Task: estimate the r2SCAN result for the Cu-H pair (Cu on Mo's site and interstitial H) in Mo (space group Im-3m) (108-site supercell, 2.79 Å apart, sharing 2 host neighbours, H beside 4 Mo).
Answer: shortest H-Mo distance 1.82 Å